[HSE06+D3(BJ)] monoclinic Pd3NiSe8 in C2/m, two-dimensional crystal, 1 layer thick: computed direct band gap = 1.487 eV